First-principles data

We ran r2SCAN+rVV10//rev-vdW-DF2 on the reaction Al(CH3)3I* + TaI4* → Al(CH3)2I* + Ta(CH3)I4* on Al-terminated Al3Ta(110) (remark: this method puts whole depositions too far uphill) and found that its reaction energy at infinite separation of the adsorbed species is 0.12 eV.
We ran rev-vdW-DF2//r2SCAN+rVV10 on the reaction O-H* + SiH(NMe2)3 → O-SiH(NMe2)2* + HNMe2 (SiH(NMe2)3 = tris(dimethylamino)silane) at a full inhibitor layer of (dimethylamino)trimethylsilane (bound by SiMe3(NMe2) + H* → SiC3H9* + C2H7N; 2.8 per nm²) on a-SiO2 (4.1 OH/nm²) (1.45 nm² periodic slab model) (remark: not checked against measurements; one patch of a glass that a learned potential made; the by-product is still bonded; the slab has a lower form) and found that its reaction energy ΔEr from isolated reactants to the intermediate before by-product release is 1.58 eV.